compound & symmetry & system & theory & remark & E$_{form}$ [eV] \\
\hline
orthorhombic TiHfSi$_4$ & No. 51 & neutral V$_{\mathrm{Si}}$ (site 1 of 4), 48-atom cell, from the pure elements & DFT-PBEsol & - & 0.91 \\
tetragonal Al$_9$Ag$_2$Ti & No. 123 & neutral V$_{\mathrm{Ag}}$, 48-atom cell, from the pure elements & r2SCAN+D3(BJ) & - & 0.23 \\
hexagonal In$_2$PdY$_6$ & No. 189 & neutral B$_{\mathrm{i}}$, 27-atom cell, from the pure elements & MS-B86bl & doubtful: it includes the strain energy of another functional's geometry & 0.09 \\
trigonal GaBPSb & No. 156 & neutral Ga$_{\mathrm{i}}$, 36-atom cell, from the pure elements & DFT-r2SCAN & - & 3.93 \\
orthorhombic CuAu$_2$Pd$_5$ & No. 55 & neutral V$_{\mathrm{Cu}}$, 32-atom cell, from the pure elements & DFT-HSE06 & doubtful: it includes the strain energy of another functional's geometry & 1.51 \\
monoclinic SiGe$_5$N$_8$ & No. 6 & neutral Si$_{\mathrm{Ge}}$ (site 2 of 5), 28-atom cell, from the pure elements & DFT (LDA) & doubtful: it includes the strain energy of another functional's geometry & -2.41 \\
monoclinic Ga$_3$InSe$_4$Te$_2$ & No. 8 & neutral F$_{\mathrm{i}}$, 30-atom cell, from the pure elements & DFT (LDA) & doubtful: it includes the strain energy of another functional's geometry & -2.44 \\
Y2Pt2In3 & C2/m & neutral Pt vacancy, 28-atom cell, from the pure elements & PET-MAD-S 1.6 (machine-learned potential) & - & 2.33 \\
hexagonal SnAuZr$_4$C$_2$ & No. 187 & neutral V$_{\mathrm{Sn}}$, 32-atom cell, from the pure elements & r2SCAN+SOC & doubtful: it includes the strain energy of another functional's geometry & 2.65 \\
Pt3SnSeS7 & Cm & neutral Pt vacancy (site 1 of 3), 24-atom cell, from the pure elements & r2SCAN+D3(BJ) & - & 3.96 \\
tetragonal Cu$_2$PtFe & No. 99 & neutral V$_{\mathrm{Cu}}$ (next to 8 Cu and 4 Pt), 32-atom cell, from the pure elements & SevenNet-l3i5 (machine-learned potential) & doubtful: it relaxed to a cell whose proportions differ from the given one's by over 8% & 1.15 \\
tetragonal Cu$_2$TiZrSi$_4$ & No. 99 & neutral V$_{\mathrm{Ti}}$, 32-atom cell, from the pure elements & MS-B86bl & doubtful: it includes the strain energy of another functional's geometry & 3.73 \\
monoclinic AlGa$_6$Sb$_7$ & No. 8 & neutral V$_{\mathrm{Sb}}$ (site 2 of 7), 42-atom cell, from the pure elements & SevenNet-0+D3(BJ) (machine-learned potential) & - & 1.94 \\
Cd2HgSeTe2 & P3m1 & neutral Hg-on-Cd antisite (next to 3 Se and 1 Te), 36-atom cell, from the pure elements & DFT-HSE06 & doubtful: it includes the strain energy of another functional's geometry & 0.84 \\
orthorhombic AuCs$_2$Sb & No. 63 & neutral V$_{\mathrm{Sb}}$, 32-atom cell, from the pure elements & DFT (LDA) & doubtful: it includes the strain energy of another functional's geometry & 3.13 \\
Ca3Mg2Ag & C2/m & neutral Ag-on-Mg antisite (next to 4 Ag, 8 Ca and 2 Mg), 36-atom cell, from the pure elements & DFT-r2SCAN & - & -0.46 \\
tetragonal Ti$_5$HfN$_6$ & No. 123 & neutral Hf$_{\mathrm{Ti}}$ (site 2 of 3), 48-atom cell, from the pure elements & SOGGA & doubtful: it includes the strain energy of another functional's geometry & -0.11 \\
Ag7Cu2 & C2/m & neutral Ag interstitial, 36-atom cell, Cu-rich & DFT-r2SCAN & - & 1.67 \\
triclinic SnGaBa$_2$As & No. 2 & neutral Sn$_{\mathrm{As}}$, 30-atom cell, from the pure elements & DFT-HSE06 & doubtful: it includes the strain energy of another functional's geometry & 2.27 \\
UBiTe & P4/nmm & neutral Te vacancy, 24-atom cell, from the pure elements & PBEsol+D3(BJ)-ATM & doubtful: it includes the strain energy of another functional's geometry & 4.41 \\
MgAu6Zn5 & C2/m & neutral Zn vacancy (site 1 of 3), 24-atom cell, from the pure elements & BEEF-vdW & doubtful: it includes the strain energy of another functional's geometry & 0.14 \\
hexagonal GaZnHf$_4$N$_2$ & No. 187 & neutral V$_{\mathrm{Hf}}$ (site 2 of 2), 32-atom cell, from the pure elements & vdW-DF3-opt1 & doubtful: it includes the strain energy of another functional's geometry & 3.53 \\
monoclinic Ge$_7$SSe$_2$Te$_4$ & No. 8 & neutral V$_{\mathrm{Se}}$ (6-fold site), 42-atom cell, from the pure elements & DFT (LDA) & doubtful: it includes the strain energy of another functional's geometry & 2.80 \\
orthorhombic ZrMnCu$_2$S$_4$ & No. 42 & neutral Cu$_{\mathrm{Zr}}$, 32-atom cell, from the pure elements & DFT-PBEsol & - & 3.61 \\
monoclinic Ni$_5$Fe$_3$Mn$_2$ & No. 10 & neutral V$_{\mathrm{Mn}}$, 30-atom cell, from the pure elements & DFT-PBEsol & doubtful & 1.11 \\
tetragonal AlPt$_4$La$_2$Ge$_3$ & No. 115 & neutral V$_{\mathrm{La}}$, 30-atom cell, from the pure elements & PET-OMat-S (machine-learned potential) & - & 3.97 \\
K2P3 & Fmmm & neutral P interstitial, 30-atom cell, P-rich & SCAN+rVV10 & doubtful: it includes the strain energy of another functional's geometry & 1.12 \\
tetragonal Al$_4$PtSi & No. 123 & neutral Pt$_{\mathrm{Al}}$, 24-atom cell, from the pure elements & r2SCAN+rVV10 & doubtful: it includes the strain energy of another functional's geometry & -0.52 \\
Ge6SSeTe4 & P1 & neutral Ge vacancy (next to 1 S and 5 Te), 24-atom cell, from the pure elements & rev-vdW-DF2 & doubtful: it includes the strain energy of another functional's geometry & 0.92 \\
tetragonal Hf$_5$CN$_4$ & No. 139 & neutral V$_{\mathrm{N}}$ (site 1 of 2), 50-atom cell, from the pure elements & DFT-r2SCAN & doubtful & 3.72 \\
SrPd6Sb4 & P-6m2 & neutral Pd vacancy (11-fold site), 33-atom cell, from the pure elements & DFT-PBEsol & - & 1.05 \\
monoclinic AlZn$_7$ & No. 12 & neutral H$_{\mathrm{i}}$, 32-atom cell, Al-rich & DFT-HSE06 & doubtful: it includes the strain energy of another functional's geometry & 1.03 \\